* Be-Sn co-doped h-BN-like AlN (12.5% Be, 12.5% Sn of cation sites), constrained to be planar, cell and ions relaxed to zero stress, single Al₃₆Be₆Sn₆N₄₈ SQS cell: GGA-PBEsol (remark: not checked against measurements) lattice constant a 3.294 Å, lattice constant c 4.345 Å
* layered hexagonal (held flat) GaN with Zn on 25% of the cation sites and W on 8.33% of the cation sites, stress-free, one quasi-random Ga32Zn12W4N48 cell: LDA (remark: not checked against measurements) lattice constant a 3.308 Å, lattice constant c 4.706 Å
* anatase polymorph of TiO₂ with 3 Sb and 1 Li incorporated substitutionally at Ti sites for every 16 formula units, energetically preferred among sampled configurations, mechanically free, C2 structure, axes a ≤ b of the anatase parent cell: GGA-PBEsol (remark: not checked against measurements) lattice constant a 3.809 Å, lattice constant b 3.809 Å, lattice constant c 9.688 Å, volume per formula unit 35.14 Å³
* cell of 16 CaO formula units in the NaCl structure with 1 Mg substituting for Ca, σ = 0, SG Im-3m, axes labelled so that a_pc ≤ b_pc ≤ c_pc: GGA-PBEsol (remark: not checked against measurements) lattice constant a 4.736 Å, lattice constant b 4.736 Å, lattice constant c 4.736 Å, volume per formula unit 26.55 Å³
* perovskite BaTiO₃:Pb (6 Pb_Ba per 8 f.u.), single SQS realization in space group P4mm, no external stress, a ≤ b ≤ c in the pseudocubic frame: GGA-PBEsol (remark: not checked against measurements) lattice constant a 3.899 Å, lattice constant b 3.899 Å, lattice constant c 4.144 Å, volume per formula unit 62.98 Å³, mean bond angle at the anions that join octahedra 168.6 degrees
* zinc- and oxygen-doped cubic rocksalt Al₀.₆₇Sc₀.₃₃N (4.17% of cation sites and 4.17% of anion sites, respectively), cell and ions relaxed to zero stress, single Al₃₀Sc₁₆Zn₂N₄₆O₂ SQS cell: GGA-PBEsol (remark: not checked against measurements) lattice constant a 4.222 Å
* zb-ZnO:Ti with Ti on 4.17% of cation sites and compensating cation vacancies on 4.17%, cell and ions relaxed to zero stress, single Zn₄₄Ti₂O₄₈ SQS cell: LDA (remark: not checked against measurements) lattice constant a 4.495 Å
* sphalerite-type Zn₀.₆₇Mg₀.₃₃O with Be occupying 4.17% of the cation sublattice, cell and ions relaxed to zero stress, single Zn₃₀Mg₁₆Be₂O₄₈ SQS cell: r²SCAN (remark: not checked against measurements) lattice constant a 4.520 Å
* h-BN-like ZnS with 25% Mg substitution on the cation sublattice, layers constrained to be planar, cell and ions relaxed to zero stress, single Zn₃₆Mg₁₂S₄₈ SQS cell: r²SCAN+rVV10 (remark: not checked against measurements) lattice constant a 4.028 Å, lattice constant c 5.631 Å
* h-BN-like ZnO with 8.33% Ca substitution on the cation sublattice, layers constrained to be planar, lattice-matched in plane to wurtzite (0001), biaxially strained by -1%, one SQS supercell (Zn₄₄Ca₄O₄₈): r²SCAN+rVV10 (remark: not checked against measurements) lattice constant a 3.238 Å, lattice constant c 4.752 Å
* polar orthorhombic (Pca21) Hf0.75Zr0.25O2 with Mg on 3.12% of the cation sites and compensating vacancies on 1.56% of the O sites, stress-free, one quasi-random Hf23Zr8MgO63 cell: HSE (remark: not checked against measurements) lattice constant a 5.243 Å, lattice constant b 5.038 Å, lattice constant c 5.077 Å
* (111) superlattice composed of the perovskites BaTiO₃ and BaSnO₃, 1 and 1 cation planes in turn, stress-free, space group Fm-3m, pseudocubic axes a ≤ b ≤ c: GGA-PBEsol (remark: not checked against measurements) lattice constant a 4.045 Å, lattice constant b 4.045 Å, lattice constant c 4.045 Å, volume per formula unit 66.18 Å³, mean bond angle at the anions that join octahedra 180.0 degrees
* perovskite BaTiO3 with 1 Ce for Ti in 8 formula units, stress-free, space group R3m, pseudocubic axes a ≤ b ≤ c: LDA (remark: not checked against measurements) lattice constant a 4.016 Å, lattice constant b 4.016 Å, lattice constant c 4.016 Å, volume per formula unit 64.79 Å³, mean bond angle at the anions that join octahedra 171.5 degrees, largest deviation of a cell angle from 90° 0.2 degrees
* rock-salt BaO with 2 Mg for Ba in 16 formula units, one quasi-random cell, stress-free, space group Cm, pseudocubic axes a ≤ b ≤ c: GGA-PBEsol (remark: not checked against measurements) lattice constant a 5.421 Å, lattice constant b 5.421 Å, lattice constant c 5.460 Å, volume per formula unit 40.10 Å³, largest deviation of a cell angle from 90° 0.9 degrees
* polar orthorhombic (Pca21) Hf₀.₂₅Zr₀.₇₅O₂ with Y on 6.25% of the cation sites and compensating vacancies on 1.56% of the O sites, cell and ions relaxed to zero stress, single Zr₂₃Hf₇Y₂O₆₃ SQS cell: HSE (remark: not checked against measurements) lattice constant a 5.273 Å, lattice constant b 5.067 Å, lattice constant c 5.105 Å
* perovskite CaTiO₃:Bi,Sc (2 Bi_Ca + 2 Sc_Ti per 8 f.u.), one SQS supercell relaxed to zero stress, P1 symmetry, pseudocubic a ≤ b ≤ c: r²SCAN+rVV10 (remark: not checked against measurements) lattice constant a 3.872 Å, lattice constant b 3.876 Å, lattice constant c 3.876 Å, volume per formula unit 58.17 Å³